First-principles data

Within WC, triclinic In2S2SeTeZn (P1, triclinic) is found to have a hole effective mass mh* harmonically averaged over directions of 0.266 mₑ.